Within r2SCAN+rVV10, the reaction Ru(tmm)(CO)3 → Ru(tmm)(CO)2* + CO* (Ru(tmm)(CO)3 = tricarbonyl(trimethylenemethane)ruthenium) at a full inhibitor layer of acetone (bound by acetone → C3H5O* + ½ H2; 3.4 per nm²) on bare TiN(100) (1.78 nm² cell) (remark: not checked against measurements; from a constrained structure, not a true saddle; its electronic state is in doubt) is found to have an activation energy from the adsorbed state of 1.50 eV. The reaction RuH(dmpd)* + H2 → RuH2* + Hdmpd on Si(100)-(2×1), with one H on each dimer atom, carrying the product of Si-H* + Ru(dmpd)2 → Si-Ru(dmpd)* + Hdmpd (with further changes of bonds) (A = 1.18 nm² per cell) was studied in HSE06-D3(BJ)//r2SCAN+rVV10 (remark: not checked against measurements; a higher saddle may lie on the way; includes a rearrangement of the surface; other bonds change too; the precursor's own reaction is doubtful), where its activation energy from the adsorbed state equals 1.16 eV. The reaction Ru(dmbd)(CO)3 → Ru(dmbd)(CO)2* + CO (Ru(dmbd)(CO)3 = tricarbonyl(2,3-dimethylbutadiene)ruthenium) on monoclinic HfO2(-111) chlorinated to 2.3 Cl/nm² at terminal sites and 6.9 Cl/nm² at bridging sites (A = 1.31 nm² per cell) was studied in rev-vdW-DF2//r2SCAN+rVV10 (remark: r2SCAN+rVV10 missed its lab check on barriers; includes the strain of a crowded layer), where its activation energy from the adsorbed state equals 1.69 eV and its energy of the transition state with respect to the separated reactants equals 1.17 eV. Within optB88-vdW//r2SCAN+rVV10, the reaction C-H* + RuO4 → C-(RuO4·H)* on α-cristobalite SiO2(101) with 4.9 OCH3 per nm² (1.63 nm² cell) (remark: r2SCAN+rVV10 missed its lab check on barriers) is found to have an activation energy from the adsorbed state of 0.96 eV and an energy of the transition state with respect to the separated reactants of 0.43 eV.